Simulation summary

1. gaseous Re(OH)4⁻, triplet, anion of: tetrahydroxorhenium: ωB97M-V//ωB97X-D3(BJ) (remark: a ground state's spin is unsure) ΔE_elec (quintet − triplet) 0.07 eV
2. OH-terminated amorphous SiO2 (4.1 OH nm⁻²), reaction O-H* + MoCp2H2 → O-MoH(C5H5)2* + H2 (MoCp2H2 = bis(cyclopentadienyl)dihydridomolybdenum) at a full inhibitor layer of (dimethylamino)trimethylsilane (bound by SiMe3(NMe2) + H* → SiC3H9* + C2H7N; 2.8 per nm²), 1.45 nm² cell: HSE06-D3(BJ)//r2SCAN+rVV10 (remark: not checked against measurements; from a constrained structure, not a true saddle; one patch of a glass that a learned potential made; the slab has a lower form) ETS relative to the separated reactants 3.22 eV, energy barrier with respect to the adsorbed state 3.87 eV, ΔE‡ shift of the TS level by the inhibitor (inhibited − uninhibited, best site on each) 2.97 eV
3. gas-phase reaction IrCp(CO)2 → Ir(CO)2 + Cp: CCSD(T)//PBE0-D3(BJ) (remark: not checked against measurements; spin-orbit coupling is treated only roughly) ΔH_298K of reaction 401.3 kJ mol⁻¹
4. Ir(111) slab with a p(2×2) array of O adatoms in threefold fcc positions (¼ monolayer), C atom (bonded to O and 2 C) of intact adsorbed acetylacetone (enol), coverage 0.98 per nm²: RPBE ΔSCF on r2SCAN+rVV10 geometries (remark: its lab check passed, but had no case like this; a bond of the surface opens) binding energy of the C 1s photoemission line (zero at the Fermi level, calibrated using one measured line) 285.57 eV